With r²SCAN+rVV10, we obtain for a neutral P atom on N's site in clean GaN(11-20) (1.14 nm² cell) an avg. P-host bond length (top atomic layer) of 2.31 Å, a ⟨d(P–host)⟩ for P in atomic layer 2 of 2.23 Å, an average bond length between P in the third atomic layer and its host neighbors of 2.22 Å, an average bond length between P and its host neighbors in the fourth atomic layer of 2.21 Å and a mean P-host bond length, fifth atomic layer of 2.20 Å.